Crystal	System	Functional	Remark	Vertical ionization potential [eV]	Adiabatic ionization energy (AIE) with the cation as a loose complex of fragments [eV]
gaseous AlF3(OMe2)	name: (dimethyl ether)trifluoroaluminium	PBE0-D3(BJ)//ωB97X-D3(BJ)	not checked against measurements	12.12	10.73